DFT results

* amorphous InGaZnO4 with 6.9 OH per nm², Al atom (in CH4AlO; bonded to O and C, and to 2 O of the surface) of the adsorbed product of the step O-AlMe2* + H2O → O-AlMe(OH)* + CH4 (earlier: AlMe3 monomer binds at O-H and loses Me as CH4), coverage 0.86 per nm²: HSE06 ΔSCF on r2SCAN+rVV10 geometries (remark: its lab check passed, but had no case like this; one small patch, and a learned potential made the glass; the surface is metastable, as it has a lower form; its calibration, in a metal, may not carry over; the product may have lower forms) Al 2p3/2 binding energy (referenced to the vacuum level of the adsorbate-free surface, calibrated to one measured line) 77.87 eV
* uncovered (111) face of aluminum, surface Al atom (bonded to 9 Al, and to Hf of the adsorbate; 0.1 Å below the adsorbate-free surface's top heavy atom; one of 3 alike) beside the adsorbed product of the step Hf(NMe2)4 → Hf(NMe2)3* + NMe2*, surface concentration Γ = 0.91 nm⁻²: RPBE ΔSCF on r2SCAN+rVV10 geometries (remark: its lab check passed, but had no case like this; the product may have lower forms) Al 2p3/2 XPS peak position on a Fermi-referenced binding-energy scale calibrated with one measured line 72.42 eV, Al 2p3/2 core-level shift with respect to the substrate line -0.22 eV
* F-covered AlN(0001) (3 F per 4 topmost Al), surface Al atom (bonded to 3 N and 2 F; 1.7 Å below the adsorbate-free surface's top heavy atom) beside reacted SiCl4 (split into Cl3Si (on F) and Cl (on Al)), surface concentration Γ = 1.00 nm⁻²: PBEsol ΔSCF on r2SCAN+rVV10 geometries (remark: its lab check passed, but had no case like this; the slab has an unscreened polarization field; the slab's own field lowers the top's lines by roughly 0.55 eV against the substrate's; its calibration, in a metal, may not carry over; other products may be lower) Al 2p3/2 binding energy (referenced to the vacuum level of the adsorbate-free surface, calibrated to one measured line) 80.71 eV
* bare α-Al2O3(0001), surface Al atom (bonded to 3 O, and to O of the adsorbate; 0.3 Å above the adsorbate-free surface's top heavy atom; one of 2 alike) beside intact adsorbed CoCp(CO)2, coverage 0.73 per nm²: r2SCAN ΔSCF on r2SCAN+rVV10 geometries (remark: its lab check passed, but had no case like this; its calibration, in a metal, may not carry over) Al 2p3/2 binding energy (referenced to the vacuum level of the adsorbate-free surface, calibrated to one measured line) 78.74 eV
* β-Si3N4(0001) (6.0 NH2/nm², 6.0 NH/nm²), Al atom (in C2H11AlHfN3; bonded to 2 N and 2 C) of the adsorbed product of the step Hf-N-H* + AlMe3 → Hf-N-AlMe2* + CH4 (earlier: HfCl4 binds at N-H and loses Cl as HCl, then NH3 replaces the grafted group's Cl with NH2, releasing HCl (three times)), surface concentration Γ = 0.67 nm⁻²: PBEsol ΔSCF on r2SCAN+rVV10 geometries (remark: its lab check passed, but had no case like this; its calibration, in a metal, may not carry over; the product may have lower forms) Al 2p3/2 binding energy (referenced to the vacuum level of the adsorbate-free surface, calibrated to one measured line) 75.79 eV
* clean NiAl(110) surface, surface Al atom (bonded to 6 Ni and 2 Al, and to N of the adsorbate; 0.2 Å above the adsorbate-free surface's top heavy atom) beside intact adsorbed NH3, surface concentration Γ = 1.08 nm⁻²: RPBE ΔSCF on r2SCAN+rVV10 geometries (remark: its lab check passed, but had no case like this; its calibration, in a metal, may not carry over) Al 2p3/2 XPS peak position on a Fermi-referenced binding-energy scale calibrated with one measured line 72.84 eV
* Si(100)-p(2×2) (clean, buckled dimers), Al atom (in CH3Al; bonded to C, and to 3 Si of the surface) of reacted AlHMe2 (split into CH4Al (on Si) and CH3 (on Si)), surface concentration Γ = 0.85 nm⁻²: HSE06 ΔSCF on r2SCAN+rVV10 geometries (remark: its lab check passed, but had no case like this; its calibration, in a metal, may not carry over; other products may be lower) Al 2p3/2 binding energy (referenced to the vacuum level of the adsorbate-free surface, calibrated to one measured line) 78.55 eV
* bare RuAl(110), surface Al atom (bonded to 6 Ru and 4 Al, and to Ru of the adsorbate; level with the adsorbate-free surface's top heavy atom; one of 2 alike) beside intact adsorbed (2,4-dimethylpentadienyl)(ethylcyclopentadienyl)ruthenium, coverage 1.00 per nm²: r2SCAN ΔSCF on r2SCAN+rVV10 geometries (remark: its lab check passed, but had no case like this; partly dissociated, with a bond stretched by over 18%; its calibration, in a metal, may not carry over) Al 2p3/2 XPS peak position on a Fermi-referenced binding-energy scale calibrated with one measured line 71.68 eV
* bare Ru(0001), Al atom (bonded to 2 C and Cl, and to 3 Ru of the surface) of intact adsorbed AlMe2Cl, coverage 0.99 per nm²: r2SCAN ΔSCF on r2SCAN+rVV10 geometries (remark: its lab check passed, but had no case like this; its calibration, in a metal, may not carry over; at best metastable, as a reacted form is lower) Al 2p3/2 XPS peak position on a Fermi-referenced binding-energy scale calibrated with one measured line 72.90 eV
* surface-hydroxylated m-HfO2(-111) (2.3 OH_t and 2.3 OH_br per nm²), Al atom (in C4H10Al; bonded to 2 C, and to 2 O of the surface) of the adsorbed product of the step O-H* + AlEt3 → O-AlEt2* + C2H6, surface concentration Γ = 0.76 nm⁻²: PBEsol ΔSCF on r2SCAN+rVV10 geometries (remark: its lab check passed, but had no case like this; its calibration, in a metal, may not carry over; the product may have lower forms) Al 2p3/2 binding energy (referenced to the vacuum level of the adsorbate-free surface, calibrated to one measured line) 77.65 eV
* uncovered (111) face of rhodium, Al atom (in C2H6Al; bonded to 2 C, and to 3 Rh of the surface) of reacted AlHMe2 (split into C2H6Al (on Rh) and H (on Rh)), surface concentration Γ = 1.01 nm⁻²: r2SCAN ΔSCF on r2SCAN+rVV10 geometries (remark: its lab check passed, but had no case like this; its calibration, in a metal, may not carry over; other products may be lower) Al 2p3/2 XPS peak position on a Fermi-referenced binding-energy scale calibrated with one measured line 72.40 eV
* SiO2(101) (α-cristobalite, 4.9 Si–CH3 nm⁻²), Al atom (bonded to 2 C and Cl, and to O of the surface) of intact adsorbed AlMe2Cl, surface concentration Γ = 0.61 nm⁻²: r2SCAN ΔSCF on r2SCAN+rVV10 geometries (remark: its lab check passed, but had no case like this; its calibration, in a metal, may not carry over) Al 2p3/2 binding energy (referenced to the vacuum level of the adsorbate-free surface, calibrated to one measured line) 78.44 eV